Computed values

| formula | space group | case | functional | mean-field Néel temperature T_N from HSE06 energy mapping [K] | paramagnetic Curie temperature θ_p by energy-mapping analysis with HSE06 [K] | HSE06 spin-wave bandwidth from exchange constants fitted to magnetic orderings [meV] | spin-wave velocity (HSE06, total-energy mapping) [km/s] | expt. |
|---|---|---|---|---|---|---|---|---|
| monoclinic Cr1 O5 Si2 | C2/m, No. 12 | transition: Néel | HSE06 fit to orders | 660 | -739 | 84 | 32.9 | - |
| monoclinic manganese fluoride Mn2F5 | C2/m, No. 12 | transition: Néel | HSE06 fit to orders | 280 | 171 | 63 | 6.2 | Mn2F5 (phase not stated): Curie-Weiss temperature -45 K (magnetic susceptibility) |
| CaTcO3 | Pnma | transition: Néel | HSE06 fit to orders | 748 | -911 | 129 | 42.8 | - |
| V3O4 | I41md | transition: Néel | HSE06 fit to orders | 686 | -205 | 201 | 9.9 | - |
| orthorhombic niobium vanadium sulfide Nb2VS4 | Pmma, No. 51 | transition: Néel | HSE06 fit to orders | 726 | -576 | 139 | 56.9 | - |